First-principles data

| Compound | Theory | Remark | Hf-Br bond length in the transition state (breaking bond) [angstrom] | ν$_{imag}$ of the transition state (magnitude, slab frozen) [1/cm] | net QTAIM charge on the adsorbate in the transition state [e] | ΔZPE‡ (forward) [eV] |
|---|---|---|---|---|---|---|
| Hf(HBr)(NH$_{2}$)Br$_{3}$* dissociation into Hf(NH$_{2}$)Br$_{3}$* and HBr* on the Hf/N-terminated HfN(100) surface | rev-vdW-DF2 | freeing the products takes more than this barrier; a reactant or product has no intact minimum | 4.37 | 11 | -0.83 | 0.00 |